DFT results

## (100) tetragonal Cu₈Ge surface in I4/mmm, film thickness 7.6 Å
LDA results
work function: 4.87 eV